Compound	Space group	Method	Polycrystalline P-wave velocity [km/s]	Transverse sound velocity v_t of the polycrystalline aggregate [km/s]	Debye temperature Θ_D from the average sound velocity [K]
monoclinic Cd2Si2PSbAs2	C2	PBEsol	4.640	2.502	287.1